1. the reaction AlH3Cl* → AlH3* + Cl* on Al-terminated γ-TiAl(110): harmonic transition-state theory on r2SCAN+rVV10//rev-vdW-DF2 (remark: the same calculation in rev-vdW-DF2 missed its lab check on barriers; a bond is so stretched that an adsorbate may be little more than its pieces; the saddle has no imaginary mode on a rigid slab; the slab's lower magnetic state isn't used) log10 k_fwd (s⁻¹) at 200 °C 3.0, log10 k_fwd (s⁻¹) at 300 °C 4.7, log10 k_fwd (s⁻¹) at 400 °C 5.9
2. single oxygen vacancy with an added NH unit near the amorphous Al₂O₃/amorphous InGaZnO₄ heterointerface, z = 2.0 Å into amorphous Al₂O₃, with z = 0 at interface 1: hybrid DFT (HSE06) (remark: one site in one model; a metastable level; the glass itself may hold the carrier; this method missed its lab check) Et − Ev (+1/0), a-InGaZnO₄ 0.97 eV
3. the reaction CH3N(C)CHCN(CH)CH3* + O* → CH3N(C)CHCN(C)CH3* + OH* on Co(0001): r2SCAN+rVV10//rev-vdW-DF2 (remark: not checked against measurements) energy change of the surface reaction, each species adsorbed on its own -0.05 eV
4. amorphous Al₂O₃ film surface with an areal OH density of 7.2/nm², reaction O-H* + MoO2Cl2 → O-MoO2Cl* + HCl at a full inhibitor layer of CF3COOH (bound by CF3COOH + OH* → C2O2F3* + H2O; 3.6 per nm²), less one molecule per cell,, 1.11 nm² surface unit cell, gas-phase pressure of 10 Pa: transition-state theory on r2SCAN+rVV10 (remark: not checked against measurements; one patch of a glass that a learned potential made; the slab has a lower form; with estimated vibrations) Arrhenius activation energy for reaction from the adsorbed state (400 °C) 0.89 eV, log10 of the prefactor of the reaction from the adsorbed state in s⁻¹ at 400 °C 13.2, log10 k_fwd (k_fwd in s⁻¹, adsorbed reactant) at 400 °C 6.5, base-10 logarithm of the reverse rate coefficient in s⁻¹ at 400 °C 10.3, log10 of the probability of reaction per gas-surface collision at 400 °C -3.1
5. amorphous InGaZnO_x (In/Ga/Zn molar ratio 3/2/1), In atom (with a share of the trapped electrons; neighbours O at 2.13, 2.20, 2.22, 2.28 and 2.59 Å; nearest metal In at 2.87 Å; 2.07 Å from the defect) at an O vacancy (charge 0; the missing O was bonded to 2 In and 2 Ga; nearest metals In at 2.1 Å, In at 2.1 Å, Ga at 2.1 Å, Ga at 2.4 Å and In at 3.5 Å): DFT (r2SCAN) (remark: such values missed their lab check, which had only other elements; a learned potential made the glass) ¹¹⁵In NQCC (C_Q) -230 MHz, quadrupolar asymmetry 0.73
6. ZnF₂ in its bulk form (P42/mnm), etch reaction ZnF2(s) + 2 C2H6(g) → Zn(C2H5)2(g) + 2 HF(g): RPBE//r2SCAN+rVV10 (remark: only r2SCAN+rVV10 has a lab check's verdict) overall reaction energy per removed atom 3.23 eV
7. Cu₂O (Pn3̄m), H–vacancy complex (Hᵢ–V(O)), charge state -1: DFT (r2SCAN) (remark: such values missed their lab check) initial-state chemical shift of the O 1s binding energy with respect to the defect-free host, averaged over 2 atoms located 3.0 Å from the center of the defect -0.76 eV, initial-state chemical shift of the O 1s binding energy with respect to the defect-free host, averaged over 2 atoms located 3.2 Å from the center of the defect -0.55 eV, initial-state O 1s core-level shift ΔEB with respect to the perfect crystal for the atom at 3.5 Å from the defect centre -0.79 eV
8. amorphous InGaZnO_x (In/Ga/Zn molar ratio 2/1/3), O atom (bonded to 1 In and 3 Zn; 2.98 Å from the defect) at interstitial H (charge -1; as a hydroxyl; nearest metals Zn at 2.4 Å, Zn at 2.6 Å, In at 2.7 Å, In at 2.7 Å and Zn at 2.8 Å): DFT (r2SCAN) (remark: such values missed their lab check; a learned potential made the glass; it may ionize in a larger cell; metals trap two of the electrons, and in HSE06 such forms are almost never as stable as charge +1; includes a lasting rearrangement of the glass) ¹⁷O quadrupole coupling C_Q (eQV_zz/h) 2.77 MHz, quadrupolar asymmetry 0.82
9. α-quartz SiO₂(0001) with 9.7 × 10¹⁴ F atoms/cm², etch step (*O)2SiF2 + CF4(g) → (*O)SiF3 + *OCF3 (CF4 breaking the Si-O back bond), A_cell = 1.44 nm²: RPBE//r2SCAN+rVV10 (remark: r2SCAN+rVV10 missed its lab check on barriers) barrier height ΔE‡ above the adsorbed pre-reaction complex 4.49 eV, energy of the transition state with respect to the infinitely separated reactants 4.63 eV, reverse activation energy 1.82 eV, overall barrier height (largest energy of any state relative to any preceding state) 4.63 eV
10. reaction TiCl* → Ti* + Cl* on Si-terminated C54-TiSi2(111) precovered with 8.8 Si per nm², slab cell with a surface area of 1.36 nm²: harmonic transition-state theory on r2SCAN+rVV10//rev-vdW-DF2 (remark: the same calculation in rev-vdW-DF2 missed its lab check on clean surfaces' barriers) log10 k_fwd (s⁻¹) at 200 °C 0.7, log10 k_fwd (s⁻¹) at 300 °C 2.7, log10 k_fwd (s⁻¹) at 400 °C 4.1, base-10 logarithm of the per-site reverse rate constant in s⁻¹ at 300 °C and unit coverages 10.0
11. La-substituted InGaZnO₄ (R3m, 25% of the In sublattice, 3.1×10²¹ cm⁻³), crystal with Ga and Zn in separate layers, periodic array of neutral dopants, at the undoped r2SCAN lattice, site symmetry 3m: DFT (r2SCAN) (remark: not checked against measurements) mean La nearest-neighbour bond length 2.358 Å, min. NN distance of La 2.350 Å, length of the longest bond between lanthanum and its nearest neighbours 2.366 Å, shift of La away from its nominal lattice site 0.00 Å, ⟨dNN⟩ of the replaced atom in the pure host 2.188 Å
12. elementary step *ZnO → *Zn + *O on Ru(0001): harmonic transition-state theory on rev-vdW-DF2 (remark: this method missed its lab check on barriers; no saddle, as the path falls straight to the products; a reactant or product has no intact minimum) base-10 logarithm of the per-site reverse rate constant in s⁻¹ at 300 °C and unit coverages 7.9
13. amorphous HfO₂ film surface with an areal OH density of 6.7/nm², tricarbonyl(1,3-cyclohexadiene)ruthenium adsorbed, 1.19 nm² surface unit cell, gas-phase pressure of 10 Pa: transition-state theory on ωB97M-V//r2SCAN+rVV10 (remark: not checked against measurements; one patch of a glass that a learned potential made) log10 of the fractional coverage of physisorbed or chemisorbed intact molecules in equilibrium with the gas at 250 °C, not counting reactions -4.0
14. gas-phase dissociation MeNO2 → CH2NO2 + H, parent molecule: nitromethane: r2SCAN-D4//ωB97X-D3(BJ) (remark: not checked against measurements) bond dissociation energy at 0 K 4.04 eV
15. amorphous gallium-zinc oxide (1:2 Ga:Zn), O atom (bonded to 2 Ga and 2 Zn; 2.95 Å from the defect) at an O vacancy holding one H (charge -1; as H on metal; the missing O was bonded to 2 Ga and 2 Zn; nearest metals Ga at 1.8 Å, Zn at 2.6 Å, Zn at 2.8 Å, Zn at 3.3 Å and Zn at 3.4 Å): HSE06 on r2SCAN geometries (remark: such values missed their lab check; a learned potential made the glass; metals trap two of the electrons, and in HSE06 such forms are almost never as stable as charge +1; includes a lasting rearrangement of the glass) ¹⁷O quadrupole coupling C_Q (eQV_zz/h) -3.05 MHz
16. amorphous indium-gallium oxide (1:1 In:Ga), In atom (bonded to 5 O and 1 H; to 6 O without the defect; 2.08 Å from the defect) at an O vacancy holding one H (charge -1; as H on metal; the missing O was bonded to 1 In and 2 Ga; nearest metals Ga at 1.9 Å, Ga at 2.1 Å, In at 2.2 Å, In at 3.5 Å and Ga at 3.7 Å): DFT (r2SCAN) (remark: not checked against measurements; a learned potential made the glass; metals trap two of the electrons, and in HSE06 such forms are almost never as stable as charge +1; without the cell's charged background, about 0.2 eV higher per unit of positive charge; with the core hole its sign may differ) In 1s binding energy shift in the initial-state approximation, relative to the In mean in the pristine film -0.14 eV, change in the atom's initial-state In 1s binding energy on introducing the defect 0.18 eV
17. gaseous GaH3(thf)⁻, doublet, in loosely held pieces, anion of: trihydrido(tetrahydrofuran)gallium: ωB97X-D3(BJ) (remark: the ion is at best metastable) zero-point energy 3.698 eV
18. beta′-NbRu, r2SCAN-optimized geometry: LAK (remark: the lattice has imaginary phonons at 295 K in one or more functionals) G/A (ballistic) across (001) 1.44 ×10¹⁵ S/m², G/A (ballistic) across (100) 1.22 ×10¹⁵ S/m², G/A (ballistic) across (110) 1.22 ×10¹⁵ S/m², G/A (ballistic) across (101) 1.41 ×10¹⁵ S/m², G/A (ballistic) across (111) 1.38 ×10¹⁵ S/m²
19. gaseous GeH3(iPr), name: isopropylgermane: binary-encounter-Bethe (BEB) theory on Hartree-Fock orbitals with an ωB97M-V threshold (remark: not checked against measurements) total electron-impact ionization cross section at 12 eV 0.296 Å², total electron-impact ionization cross section at 15 eV 1.56 Å², total electron-impact ionization cross section at 20 eV 4.53 Å², total electron-impact ionization cross section at 30 eV 8.83 Å², total electron-impact ionization cross section at 50 eV 12.1 Å², total electron-impact ionization cross section at 70 eV 12.6 Å²
20. interstitial F in a stack of monoclinic HfO2(010) between TiN(001) electrodes, 2.0 Å from the electrode's outer plane at interface 1, 9.4×10¹³ per cm²: DFT (r2SCAN) (remark: one site in one model; the defect moves or rebonds away from this site; includes another atom's leaving its site) number of electrons transferred from the defect to the electrode (Bader) -0.45, shortest bond distance from the F atom, to a neighboring Hf 2.06 Å, fluorine Bader charge -0.81 e
21. electron-induced heterolytic cleavage SiCl₃I → SiCl₂I⁺ + Cl⁻ in the gas phase: PBE0-D3(BJ)//ωB97X-D3(BJ) (remark: not checked against measurements) thermodynamic threshold energy at 0 K 8.59 eV
22. H-covered Si(110), reaction SiHCl(g) + H* → SiH2Cl* (insertion in a surface bond) at a surface Si atom, 1.25 nm² cell: transition-state theory on ωB97M-V//r2SCAN+rVV10 (remark: not checked against measurements) log10 of the reaction rate per free site in s⁻¹ from the gas at 1 Torr and 400 °C 3.1, log10 of the reaction rate per free site in s⁻¹ from the gas at 1 Torr and 600 °C 2.8, log10 of the reaction rate per free site in s⁻¹ from the gas at 1 Torr and 800 °C 2.7, log10 of the reaction rate per free site in s⁻¹ from the gas at 1 Torr and 1000 °C 2.6, log10 k (s⁻¹) for barrier crossing from the adsorbed state, 400 °C 10.5, log10 k (s⁻¹) for barrier crossing from the adsorbed state, 600 °C 11.0
23. cluster of 3 tungsten atoms on a (0001)-oriented 4H-SiC substrate passivated with one H per uppermost Si atom, lowest-energy configuration found, surface reaction allowed: r2SCAN+rVV10 (remark: this method missed its lab check; it reacts with the surface, and a lower structure may well be missing) Eb/n relative to isolated adatoms (positive = attractive) 2.02 eV, formation energy per atom relative to the bulk metal 3.52 eV, mean adsorption energy per atom relative to free atoms (positive = exothermic) 4.84 eV
24. sinoite (Si₂N₂O), substitutional Al on the Si site, charge +1, spin 1, about C1 symmetry, nucleus: Al with 1 O at 1.67 Å and 3 N at 1.79 to 1.90 Å, part of the defect, 1.88 Å from the atom with the most spin: DD-PBE0 on HSE06 geometries (remark: the isotropic part lacks core polarization) a_iso(²⁷Al) -24.8 MHz, ²⁷Al anisotropic hyperfine constant b (A∥ = a + 2b) -0.42 MHz